Simulation summary

polar orthorhombic (Pca21) ZrO2 with Sr on 3.12% of the cation sites and compensating vacancies on 1.56% of the O sites, (111) film under -1% biaxial strain, one quasirandom Zr31SrO63 supercell, lowest of the unconstrained polarization-reversal paths found, 32 f.u. reversed / r2SCAN+rVV10 (remark: not checked against measurements) / polarization switching barrier 35.2 meV per formula unit
wurtzite AlN doped with In (16.7% of all cation sites), with the dopants filling adjacent c-planes in sequence, zero stress, Al40In8N48 supercell, homogeneous polarization switching via the layered hexagonal phase / HSE06 on r2SCAN+rVV10 geometries (remark: not checked against measurements) / polarization switching barrier 319.8 meV per formula unit
polar orthorhombic (Pca21) Hf0.5Zr0.5O2, (111) thin film, in-plane biaxial strain +3%, one Hf16Zr16O64 quasirandom supercell, homogeneous ferroelectric switching along the Pbcm path in which O²⁻ penetrates the cation planes / DFT (PBEsol) (remark: not checked against measurements) / polarization switching barrier 177.2 meV per formula unit / Ps along c (ΔP/2) 73.9 μC/cm2
polar orthorhombic (Pca21) Hf0.5Zr0.5O2 with Co on 6.25% of the cation sites and compensating vacancies on 3.12% of the O sites, zero stress, single Hf15Zr15Co2O62 SQS, homogeneous polarization switching via Pbcm, O ions crossing the cation planes / r2SCAN+rVV10 (remark: not checked against measurements) / polarization switching barrier 160.0 meV per formula unit / energy difference between the reversed and initial states at fixed dopant positions 20.0 meV per formula unit / Ps along c (ΔP/2) 69.4 μC/cm2
scandium-doped wurtzite AlN (25% of cation sites), ε = +3% (biaxial), (0001) film, Al36Sc12N48 SQS supercell, collective wurtzite-to-wurtzite inversion via the layered-hexagonal geometry / HSE06 on r2SCAN+rVV10 geometries (remark: not checked against measurements) / polarization switching barrier 101.2 meV per formula unit
charge-compensated Nb-doped polar orthorhombic Hf0.5Zr0.5O2 (Pca2_1) with Nb on 12.5% and vacancies on 3.12% of the cation sites, at zero stress, one Zr14Hf13Nb4O64 SQS realization, spatially uniform switching, roles of polar and spacer layers exchanged / r2SCAN meta-GGA (remark: not checked against measurements) / polarization switching barrier 49.0 meV per formula unit / energy difference between the reversed and initial states at fixed dopant positions 11.8 meV per formula unit / Ps along c (ΔP/2) 53.1 μC/cm2
polar orthorhombic (Pca21) ZrO2 with Si on 3.12% of the cation sites and uncompensated vacancies on 3.12% of the O sites, stress-free, one quasi-random Zr31SiO62 cell, uniform polarization reversal with oxygen crossing the cation planes, through Pbcm / DFT-LDA (remark: not checked against measurements) / polarization switching barrier 119.3 meV per formula unit / energy difference between the reversed and initial states at fixed dopant positions 19.9 meV per formula unit / Ps along c (ΔP/2) 70.0 μC/cm2
ytterbium-doped wurtzite GaN (25% of cation sites), no applied stress, one quasirandom Ga36Yb12N48 supercell, single-domain homogeneous reversal by way of the h-BN-type structure / DFT (PBEsol) (remark: not checked against measurements) / polarization switching barrier 277.5 meV per formula unit / energy difference between the reversed and initial states at fixed dopant positions 6.7 meV per formula unit / Ps along c (ΔP/2) 115.9 μC/cm2
polar orthorhombic (Pca21) Hf0.5Zr0.5O2 with Ca on 3.12% of the cation sites and compensating vacancies on 1.56% of the O sites, (001) film at -3% biaxial strain, one quasi-random Zr16Hf15CaO63 cell, uniform polarization reversal with oxygen crossing the cation planes, through Pbcm / DFT-LDA (remark: not checked against measurements) / polarization switching barrier 117.9 meV per formula unit / energy difference between the reversed and initial states at fixed dopant positions 0.8 meV per formula unit / Ps along c (ΔP/2) 66.0 μC/cm2
wurtzite GaN with Li on 4.17% of the cation sites and Zr on 8.33% of the cation sites, stress-free, one quasi-random Ga42Zr4Li2N48 cell, uniform polarization reversal through the layered hexagonal structure / HSE06 on r2SCAN+rVV10 geometries (remark: not checked against measurements) / polarization switching barrier 365.3 meV per formula unit
lanthanum-doped wurtzite Al0.75Sc0.25N (16.7% of cation sites), ε = +2% (biaxial), (0001) film, Al28Sc12La8N48 SQS supercell, collective wurtzite-to-wurtzite inversion via the layered-hexagonal geometry / HSE06 on r2SCAN+rVV10 geometries (remark: not checked against measurements) / polarization switching barrier 221.1 meV per formula unit
polar o-Hf0.5Zr0.5O2 co-doped with cation-site Y (6.25%) and anion-site F (3.12%), at zero stress, one Hf15Zr15Y2O62F2 SQS realization, spatially uniform switching, roles of polar and spacer layers exchanged / DFT (PBEsol) (remark: not checked against measurements) / polarization switching barrier 69.8 meV per formula unit / energy difference between the reversed and initial states at fixed dopant positions 36.3 meV per formula unit / Ps along c (ΔP/2) 51.4 μC/cm2
Pca21-phase Hf0.5Zr0.5O2 with calcium on 3.12% of its cation sites, 1.56% of its O sites vacant to compensate and a further 1.56% vacant without compensation, stress-free, one Zr16Hf15CaO62 SQS, homogeneous ferroelectric reversal along the tetragonal-mediated path / DFT (PBEsol) (remark: not checked against measurements) / polarization switching barrier 49.1 meV per formula unit / energy difference between the reversed and initial states at fixed dopant positions 19.9 meV per formula unit / Ps along c (ΔP/2) 49.6 μC/cm2
polar Pca2₁ phase of ZrO2 with 9.38 cat.% Ge, 0 GPa, one Zr29Ge3O64 quasirandom supercell, lowest of the unconstrained ferroelectric switching paths found, 32 formula units / HSE06 on r2SCAN+rVV10 geometries (remark: not checked against measurements; the polar phase is strongly distorted; the path passes a structure below both polar states) / polarization switching barrier 0.7 meV per formula unit
gallium-doped wurtzite AlN (83.3% of cation sites), no applied stress, one quasirandom Ga40Al8N48 supercell, single-domain homogeneous reversal by way of the h-BN-type structure / DFT-LDA (remark: not checked against measurements) / polarization switching barrier 454.1 meV per formula unit / energy difference between the reversed and initial states at fixed dopant positions 0.0 meV per formula unit
lutetium-doped wurtzite GaN (16.7% of cation sites), (0001) film under 0% biaxial strain, one quasirandom Ga40Lu8N48 supercell, lowest of the unconstrained polarization-reversal paths found, 48 f.u. reversed / DFT (PBEsol) (remark: not checked against measurements) / polarization switching barrier 95.2 meV per formula unit
polar orthorhombic (Pca21) HfO2 with Sr on 3.12% of the cation sites and compensating vacancies on 1.56% of the O sites, (111) film under +2% biaxial strain, one quasirandom Hf31SrO63 supercell, lowest of the unconstrained polarization-reversal paths found, 32 f.u. reversed / DFT (PBEsol) (remark: not checked against measurements; the path passes a structure below both polar states) / polarization switching barrier 27.2 meV per formula unit
polar orthorhombic (Pca21) HfO2 with In on 12.5% of the cation sites and Ta on 12.5% of the cation sites, stress-free, one quasi-random Hf24In4Ta4O64 cell, uniform polarization reversal through the tetragonal structure / r2SCAN meta-GGA (remark: not checked against measurements; the tetragonal structure is no minimum here, so the path may pass by others) / polarization switching barrier 72.4 meV per formula unit / energy difference between the reversed and initial states at fixed dopant positions 0.0 meV per formula unit / Ps along c (ΔP/2) 50.6 μC/cm2
polar o-Hf0.5Zr0.5O2 co-doped with cation-site V (12.5%) and anion-site N (6.25%), 0 GPa, one Hf14Zr14V4O60N4 quasirandom supercell, lowest of the unconstrained ferroelectric switching paths found, 32 formula units / DFT-LDA (remark: not checked against measurements) / polarization switching barrier 47.8 meV per formula unit
polar Pca2₁ phase of HfO2 with 6.25 cat.% Sn, at zero stress, one Hf30Sn2O64 SQS realization, spatially uniform switching, roles of polar and spacer layers exchanged / DFT (PBEsol) (remark: not checked against measurements) / polarization switching barrier 69.0 meV per formula unit / energy difference between the reversed and initial states at fixed dopant positions 0.0 meV per formula unit / Ps along c (ΔP/2) 52.8 μC/cm2
polar orthorhombic (Pca21) ZrO2 with Mn on 9.38% of the cation sites and compensating vacancies on 4.69% of the O sites, 0 GPa, one Zr29Mn3O61 quasirandom supercell, lowest of the unconstrained ferroelectric switching paths found, 32 formula units / DFT (PBEsol) (remark: not checked against measurements; a more distorted form of the stress-free polar phase is lower; its saddle is one of uniform reversal) / polarization switching barrier 10.7 meV per formula unit
polar o-ZrO2 co-doped with cation-site Ga (12.5%) and anion-site F (6.25%), stress-free, one Zr28Ga4O60F4 SQS, homogeneous ferroelectric reversal along the tetragonal-mediated path / DFT-LDA (remark: not checked against measurements) / polarization switching barrier 39.9 meV per formula unit / energy difference between the reversed and initial states at fixed dopant positions 39.2 meV per formula unit / Ps along c (ΔP/2) 40.3 μC/cm2
Lu,Ta-codoped polar orthorhombic HfO2 (Pca2₁) with 3.12% Lu and 3.12% Ta on the cation sites, at zero stress, one Hf30LuTaO64 SQS realization, spatially uniform switching, roles of polar and spacer layers exchanged / r2SCAN meta-GGA (remark: not checked against measurements; another path to the same state is lower) / polarization switching barrier 59.7 meV per formula unit
lanthanum-doped wurtzite Al0.67Sc0.33N (16.7% of cation sites), (0001) film under -3% biaxial strain, one quasirandom Al24Sc16La8N48 supercell, lowest of the unconstrained polarization-reversal paths found, 48 f.u. reversed / HSE06 on r2SCAN+rVV10 geometries (remark: not checked against measurements) / polarization switching barrier 35.7 meV per formula unit